First-principles data

W diffusion along the coincidence interface of Ru(0001) with Ti(0001), near-coincidence match 16:13, rotated through 13.9°, Ti layer strained in plane by 2.2% and 2.2% | RPBE (remark: the same calculation in r2SCAN missed its lab check; an idealized interface; metastable, as the host can rebuild around the defect) | migration energy of the substitutional tungsten–ruthenium vacancy complex along [2-1-10]: 1.79 eV | migration energy of the substitutional tungsten–ruthenium vacancy complex along [01-10]: 1.79 eV | W interstitial(cy) migration barrier along [2-1-10]: 3.00 eV | W interstitial(cy) migration barrier along [01-10]: 3.00 eV